Calculated properties

Crystal, Symmetry, Theory, Result
LaZrCo10, Pmmm, r2SCAN, Zr NQCC (absolute value) 46.6 MHz; highest NQR transition frequency for Zr 14.0 MHz
RbBeGaBr4, P21/m, r²SCAN+rVV10, normalized first moment of the occupied Br 4p projected density of states about the VBM -2.13 eV
C16H16, P-4n2, r2SCAN, r2SCAN E_g w/o SOC 3.49 eV
YSc3Pd2, Pmc21, r2SCAN, volume 21.7 Å^3/atom
MnCu2Zn6, C2/m, r2SCAN, volume 13.4 Å^3/atom
Mg7In4Sn, P-3m1, r2SCAN, number of 5s electrons per indium atom in filled states 1.5; mean energy of the filled indium 5s states measured from the Fermi level -5.11 eV; number of 5p electrons per indium atom in filled states 2.7; mean energy of the filled indium 5p states measured from the Fermi level -2.91 eV; number of 5s electrons per tin atom in filled states 1.7; mean energy of the filled tin 5s states measured from the Fermi level -7.15 eV
C2H6MnO6P2, P-1, r²SCAN+rVV10, calculated electronic band gap 3.79 eV
CaRhAsF, P4/nmm, r2SCAN, interband ε_2 at 0.5 eV 9.6; interband ε_2 at 0.75 eV 6.9; interband ε_2 at 1 eV 7.5; interband ε_2 at 1.25 eV 5.6; interband ε_2 at 1.5 eV 3.4; interband ε_2 at 2 eV 5.0
ordered AgTe0.5S0.5, C2, r2SCAN, volume 23.3 Å^3/atom
La4Ti3O8S4, C2, HSE06, calculated minimum vertical gap between the valence and conduction bands 2.32 eV; bandgap calculated with spin–orbit coupling (SOC) 2.28 eV
PdBi4, P4/nbm, r²SCAN+rVV10, average atomic basin volume of palladium from Bader analysis 20.4 Å3; average atomic basin volume of bismuth from Bader analysis 29.6 Å3
La2MgAlSe5, Cmc21, r²SCAN+rVV10, Al–Se nearest-neighbor distance 2.35 Å; Mg–Se nearest-neighbor distance 2.65 Å; La–Se nearest-neighbor distance 3.01 Å